According to r2SCAN on HSE06 geometries, the V<sub>Mg</sub>-B<sub>Mg</sub> complex in B1 MgO (charge 0, spin 1/2, about Cs symmetry, nucleus: Mg with 6 O at 2.00 to 2.23 Å, 2.23 Å from the atom with the most spin) (remark: HSE06, which gave the structure, may spread the hole too far; the isotropic part lacks core polarization) has an isotropic ²⁵Mg hyperfine coupling a of 4.48 MHz and an axial ²⁵Mg hyperfine coupling b (A∥ = a + 2b) of -0.55 MHz.

According to DD-PBE0 on HSE06 geometries, the Mg<sub>Al</sub>-Mg<sub>Al</sub> complex in alpha-Al<sub>2</sub>O<sub>3</sub> (space group R-3c) (charge +1, spin 3/2, about C1 symmetry, nucleus: Mg with 6 O at 1.94 to 2.18 Å, part of the defect, 1.99 Å from the atom with the most spin) (remark: the ground state is unsure; the isotropic part lacks core polarization) has an isotropic ²⁵Mg hyperfine coupling a of 2.06 MHz and an axial ²⁵Mg hyperfine coupling b (A∥ = a + 2b) of -0.34 MHz.

According to r2SCAN on HSE06 geometries, the Mg<sub>Si</sub>-Be<sub>Si</sub> complex in 4H-CSi (4H polytype, charge 0, spin 1, on the hexagonal site of Si and the hexagonal site of Si, about C1 symmetry, nucleus: Mg with 4 C at 2.13 to 2.16 Å, part of the defect, 2.13 Å from the atom with the most spin) (remark: may be spin-contaminated; the isotropic part lacks core polarization) has an isotropic ²⁵Mg hyperfine coupling a of 6.01 MHz and an axial ²⁵Mg hyperfine coupling b (A∥ = a + 2b) of 0.63 MHz.